DFT results

Crystal; Symmetry; Case; Theory; Result
Ga3Nb5; I4/mcm, No. 140; start: r²SCAN; G0W0 from r2SCAN; "lifetime of electrons at 2 eV by G0W0 6.7 fs; inelastic mean free path of electrons at 2 eV by G0W0 1.7 nm; lifetime of holes at 2 eV by G0W0 5.3 fs; inelastic mean free path of holes at 2 eV by G0W0 1.0 nm; inelastic mean free path of electrons at 5 eV by G0W0 0.5 nm"
lanthanum trifluoride; P63/mmc, No. 194; -; DFT-r2SCAN; electronic permittivity by r2SCAN 2.76